Calculated properties

| formula | symmetry | functional | remark | effective mass of electrons [m_0] |
|---|---|---|---|---|
| CsRbHgTe | F-43m | SCAN | - | 0.35 |
| Li2SrPbBi2 | P-3m1 | r2SCAN+D3(BJ) | - | 0.08 |
| AlScInN3 | P2/m | DFT (r2SCAN) | - | 0.22 |
| tetragonal LuScV2O8 | No. 119 | WC | - | 1.06 |
| rhombohedral Ca2BiNbO6 | No. 148 | DFT (r2SCAN) | doubtful | 0.92 |
| Ca2PbBr6 | C2/m | rVV10 | - | 0.77 |
| triclinic PdO2F2 | No. 2 | rVV10 | - | 2.05 |
| tetragonal Cs2PbF2Cl2 | No. 139 | DFT (PBEsol) | - | 0.55 |
| rhombohedral Ca2CdWO6 | No. 146 | DFT (PBEsol) | - | 1.13 |
| monoclinic BaSr3Mg2SbAs3 | No. 8 | hybrid DFT (HSE06) | - | 0.18 |
| monoclinic Cs2Rb3LiF6 | No. 5 | MS0 | - | 0.59 |
| triclinic Zn4SeS3Br4 | No. 1 | r2SCAN+D3(BJ) | - | 0.45 |
| CaAgAsO4 | I-4 | hybrid DFT (HSE06) | - | 0.50 |
| rhombohedral Ga4AlSbAs4 | No. 160 | hybrid DFT (HSE06) | - | 0.07 |
| tetragonal CsAuS2 | No. 127 | DFT (PBEsol) | - | 0.56 |
| Ca2SiO4 | Pbam | vdW-DF3-opt1 | - | 0.50 |